Simulation summary

Calculations on Cl substituting for Si at the Σ5 (310)[001] symmetric tilt grain boundary in fluorite CoSi2 (1.12 solute atoms per nm²) with DFT (PBEsol) (remark: not checked against measurements; a lower structure may exist) yield a segregation energy from the same sort of site in bulk CoSi2 (negative if bound) (most stable site) of -2.03 eV.